Simulation summary

[r²SCAN+rVV10] monoclinic Ag2PoBr8 in #12: electrons per atom (filled shells, Ag 4d) = 9.9, band centre from the valence band top (filled shells, Ag 4d) = -2.47 eV, electrons per atom (filled shells, Po 6p) = 2.7, electrons per atom (filled shells, Br 4p) = 5.3, band centre from the valence band top (filled shells, Br 4p) = -1.95 eV